DFT results

Formula  Symmetry  Functional  Computed widest gap in the density of states around E_F [eV]  Computed ε(lowest unoccupied) − ε(highest occupied) [eV]
Sr₂LaTaO₆  #14  DD-PBE0  6.014  6.014